amorphous HfO2 with 6.7 OH per nm², tetrakis(dimethylamido)hafnium adsorbed on a full inhibitor layer of HCOOH (bound by HCOOH + OH* → CHO2* + H2O; 6.7 per nm²), less one molecule per cell,, 1.19 nm² cell
functional: transition-state theory on HSE06-D3(BJ)//r2SCAN+rVV10
remark: not checked against measurements; one patch of a glass that a learned potential made; with estimated vibrations
Arrhenius activation energy of molecular desorption at 250 °C: 1.17 eV
common logarithm of k$_{des}$ in s⁻¹ for the molecularly adsorbed species leaving intact at 150 °C: 9.8
common logarithm of k$_{des}$ in s⁻¹ for the molecularly adsorbed species leaving intact at 250 °C: 12.5